iodine transfer from adsorbed SiFI3 to the Si-terminated (10-11) surface of hexagonal MoSi2 to form adsorbed SiFI2 by RPBE//rev-vdW-DF2 (remark: the reactant is unbound in this method, so this means little) -> activation barrier from the adsorbed reactant 0.64 eV
free pair of neutral scandium and lead atoms, lowest electronic state found, head-on collision, vs. center-of-mass energy by scalar-relativistic Hartree-Fock (remark: not checked against measurements) -> distance of closest approach (at 300 eV) 0.899 Å, distance of closest approach (at 1000 eV) 0.651 Å, distance of closest approach (at 3000 eV) 0.4595 Å
Si in Fd-3m, interstitial Ta at the Frank partial of interstitial type, Burgers vector 1/3⟨111⟩, line along ⟨110⟩, fault plane (111), core structure: 5/7 ring, with every atom fourfold, one defect per 15.4 Å of line by r²SCAN (remark: this method missed its lab check) -> binding energy to the dislocation (positive if they attract, Fermi level 0.16 eV above the valence band) 1.44 eV, binding energy to the dislocation (positive if they attract, Fermi level 0.42 eV above the valence band) 1.46 eV
polar orthorhombic (Pca21) ZrO2 with Gd on 6.25% of the cation sites and compensating vacancies on 1.56% of the O sites, (111) film at -2% biaxial strain, one quasi-random Zr30Gd2O63 cell, uniform polarization reversal through the tetragonal structure by HSE06 on r2SCAN+rVV10 geometries (remark: not checked against measurements; the polar phase is strongly distorted) -> switching barrier 29.2 meV per formula unit
ruthenium adatoms on the (10-15) face of ruthenium, slab cell with a surface area of 1.35 nm² by r2SCAN+rVV10//rev-vdW-DF2 (remark: not checked against measurements; lies above a mixture of thinner and denser layers in rev-vdW-DF2) -> mean formation energy per adsorbate (3.0 per nm², against Ru(s)) 0.09 eV, mean formation energy per adsorbate (11.8 per nm², against Ru(s)) 0.07 eV, mean formation energy per adsorbate (14.8 per nm², against Ru(s)) 0.08 eV
hydroxylated monoclinic ZrO2(-111) surface (4.5 bridging OH/nm²), C atom (in C2H5S; bonded to 2 H, C and S) of the adsorbed product of the step OH* + EtSH → SEt* + H2O, surface concentration Γ = 0.75 nm⁻² by r2SCAN ΔSCF on r2SCAN+rVV10 geometries (remark: not checked against measurements; the product may have lower forms) -> core-level C 1s binding-energy shift (relative to C bonded to 2 H, C and S in gaseous EtSH) -2.19 eV, initial-state part of the C 1s shift (relative to C bonded to 2 H, C and S in gaseous EtSH) -0.59 eV, final-state (screening) part of the C 1s shift (relative to C bonded to 2 H, C and S in gaseous EtSH) -1.60 eV
initially clean wurtzite ZnO(10-10) surface after adsorption of 11.9 H atoms per nm², reaction 1/2 H2(g) → H(surface), 1.34 nm² slab cell by r2SCAN+rVV10 (remark: not checked against measurements) -> mean reaction energy (from zero up to this coverage) -0.28 eV, mean reaction energy (from 8.9 per nm² up to this coverage) -0.18 eV
[Y(OH)2(H2O)5]⁺(aq) = [Y(OH)3(H2O)4](aq) + H⁺(aq) by PBE0-D3(BJ)/SMD//B3LYP-D4 with no outer waters and a literature proton hydration energy (remark: the same calculation in ωB97M-V/SMD missed its lab check; the method's mean absolute error on like measurements is 4.1 log units) -> pKa at 25 °C 14.2